Simulation summary

GGA-PBEsol run on Ba1 Ca1 O6 Ti2 (space group Fm3̄m), -1.2% biaxial strain in the (001) plane (remark: doubtful) finished: hole conductivity effective mass (directional harmonic mean) = 1.102 m_0
r2SCAN+D3(BJ) run on GaBP2 (space group R3m), +0.8% biaxial strain in the (0001) plane finished: hole conductivity effective mass (directional harmonic mean) = 0.257 m_0
GGA-PBE run on O6 Pb1 Sr1 Ti2 (space group P4mm) (remark: doubtful) finished: hole conductivity effective mass (directional harmonic mean) = 1.553 m_0
GGA-PBE run on C5 Ge1 Si5 Sn1 (space group R3), +1% biaxial strain in the (0001) plane finished: hole conductivity effective mass (directional harmonic mean) = 0.596 m_0, energy relative to the unstrained structure = 3.340 meV/atom, average of the two in-plane principal stresses (tension taken as positive) = 4.154 GPa